At the RPBE level, YNiGe$_3$ in #65 (compare: mixture) shows a volume calculated with the RPBE functional of 18.78 Å^3/atom and a RPBE formation energy of -0.545 eV atom⁻¹.

At the RPBE level, Hf$_2$TiO$_6$ in #136 (compare: mixture) shows a volume calculated with the RPBE functional of 12.36 Å^3/atom and a RPBE formation energy of -3.103 eV atom⁻¹.

At the RPBE level, Hf$_2$Ta$_2$C$_3$ in #12 (compare: mixture) shows a volume calculated with the RPBE functional of 13.62 Å^3/atom and a RPBE formation energy of -0.734 eV atom⁻¹.

According to RPBE, Hf$_4$PdC$_3$ in #166 (compare: mixture) has a volume calculated with the RPBE functional of 14.58 Å^3/atom and a RPBE formation energy of -0.799 eV atom⁻¹.

According to RPBE, BaZnOTe in P63mc (compare: mixture) has a volume calculated with the RPBE functional of 27.67 Å^3/atom and a RPBE formation energy of -1.595 eV atom⁻¹.

According to RPBE, Sc$_3$ZrO in #8 (compare: mixture) has a volume calculated with the RPBE functional of 19.79 Å^3/atom, a RPBE formation energy of -1.076 eV atom⁻¹ and a maximum local magnetic moment (RPBE) of 0.00 Bohr magnetons.

At the RPBE level, Rb$_2$Mn$_3$Te$_4$ in #72 (compare: mixture) shows a volume calculated with the RPBE functional of 36.34 Å^3/atom, a RPBE formation energy of -0.657 eV atom⁻¹ and a maximum local magnetic moment (RPBE) of 4.19 Bohr magnetons.

According to RPBE, Fe$_2$Co$_3$Ge in #164 (compare: mixture) has a volume calculated with the RPBE functional of 12.06 Å^3/atom, a RPBE formation energy of -0.133 eV atom⁻¹ and a maximum local magnetic moment (RPBE) of 2.95 Bohr magnetons.